With SCAN, we obtain for TiW5Al2 (P-4m2) an E_f of -0.15 eV atom⁻¹. Calculations on MgZn5Se6 (P-62m, no. 189) with HSE06 hybrid DFT yield a theoretical E_g of 1.20 eV. Calculations on HfPt7 (I4/mmm, no. 139) with MACE-MPA-0 (machine-learned potential) yield an E_f of -0.57 eV atom⁻¹. With SevenNet-l3i5 (machine-learned potential), we obtain for La2Y3LuO9 (P3m1) (+1.6% biaxial strain in the (10-10) plane) an elastic strain energy of 1.507 meV/atom and an average of the two in-plane principal stresses (tension taken as positive) of 1.111 GPa. With r2SCAN+SOC, we obtain for Ti3Mo2Cu (P4/mmm, no. 123) an average volume per atom of 15.3 Å3/atom. With r2SCAN+D3(BJ), we obtain for β-tetrathiafulvalene (C6H4S4) (under 1.5 GPa pressure) a lowest optical-branch frequency at the BZ center (negative for an imaginary mode) of 31.43 cm^-1. Calculations on BiAs7S12 (Pm) (-1.6% biaxial strain in the (010) plane) with rVV10 yield a theoretical lowest direct band-gap energy E_dir of 0.889 eV. With optB88-vdW, we obtain for 1T-TaTe2 (P-3m1, no. 164) an E_f of -0.30 eV atom⁻¹.